Computed values

WAl2O6 (P-31m, #162) | r²SCAN+rVV10 | formation energy from the elements: -2.89 eV/atom
tin monoselenide (SnSe) (Pnma, #62) | HSE06+D3 | formation energy from the elements: -0.51 eV/atom [experimental value: formation enthalpy = -92 kJ/mol (298 K)]
AgLuS2 (I41md, #109) | r²SCAN | formation energy from the elements: -1.49 eV/atom
Ga2LiF5 (C2, #5) | r²SCAN | formation energy from the elements: -2.66 eV/atom